- bromargyrite (silver bromide): HSE enthalpy of formation -0.49 eV/atom; vs measured: formation enthalpy -100.4 kJ/mol, or -0.5203 eV/atom (298.15 K)